First-principles data

* Al3Zr (zirconium trialuminide) in Pm-3m, disorder due to antisite defects, S_LRO = 0.74, versus 1 for the ordered crystal and 0 for random site occupancy: PBEsol shortest distance from Zr to the nearest Zr 2.76 Å, shortest distance from Zr to the nearest Al 2.75 Å, shortest distance from Al to the nearest Al 2.71 Å